Computed values

Zn₁₃Fe (C2/m, #12) / PBEsol+SOC / density of states within about 0.4 eV of the Fermi level 0.285 states/eV per atom
Al₆N₄PAs (P3m1, #156) / HSE06 hybrid DFT / density of states within about 0.4 eV of the Fermi level 0.049 states/eV per atom
Ru₂Bi₃ScO₉ (C2/m, #12), at 5 GPa / r2SCAN meta-GGA / density of states within about 0.4 eV of the Fermi level 0.270 states/eV per atom / spin polarisation near the Fermi level -71.69 % / largest spin moment on one atom 0.747 μB
RuTiBa₂O₆ (P4/mmm, #123), P4/mmm order with 67% unlike pairs / GAM / density of states within about 0.4 eV of the Fermi level 0.427 states/eV per atom